Calculated properties

H-covered Ge(001)-2×1, reaction GeCl4(g) + H* → GeCl3* + HCl(g) (exchange with a surface group; the two bonds swap partners) at a surface Sn atom next to Ge, 2.56 nm² cell; r²SCAN+rVV10; Ge–Sn distance for the bond formed in the reaction, in the product: 2.63 Å